Calculated properties

Formula  Symmetry  System  Theory  Remark  Result
In6Se5S  Cm  -  MACE-MPA-0+D3(BJ) (machine-learned potential)  without LO-TO splitting  highest phonon wavenumber at q = 0 (without LO–TO splitting) 273 cm^-1
WMoS₂Te₂  P3m1  neutral interstitial lithium atom, 24-atom simulation cell  rev-vdW-DF2  -  maximum change in position of a host atom 0.081 Å